DFT results

compound; symmetry; case; theory; remark; result
Y5CuGa4; P4/mmm; (101) surface, 6.8 Å film; HSE; -; calculated band gap 0.00 eV
trigonal Ca2PbBr6 (10-10) surface; P-31m; slab thickness = 12.6 Å; HSE; -; electron affinity 2.48 eV
Y2MnAuC; P4/mmm; B substituting for C, 1 in 6; SOGGA; -; "density of states within about 0.4 eV of the Fermi level 0.699 states/eV per atom; net spin moment of the cell 0.001 μB; largest spin moment on one atom 2.884 μB"
trigonal NiPtBi2 (11-20) surface; P-3m1; slab thickness = 4.3 Å; MACE-MPA-0 (machine-learned potential); -; surface energy 0.51 J/m²
Zr2Ti3C5; Immm; Sc substituting for Ti (site 2 of 2), 1 in 15; r²SCAN; -; density of states within about 0.4 eV of the Fermi level 0.152 states/eV per atom
rhombohedral Al3PO7; R3m; neutral hydrogen interstitial defect, vs. pure elements, 33 atoms/cell; OFR2; -; defect formation energy 4.26 eV
rhombohedral ordered AgSn0.5Ge0.5Br3; R3; iodine substitutional on bromine (site 1 of 2), 1 out of 18; PET-OMAD-S (machine-learned potential); -; substitution energy 0.29 eV
orthorhombic ordered LaPd2In0.5Al1.5; C222; neutral aluminum monovacancy (5-fold site), vs. pure elements, 30 atoms/cell; SevenNet-0 (machine-learned potential); doubtful: it relaxed to a cell whose proportions differ from the given one's by over 8%; defect formation energy 1.55 eV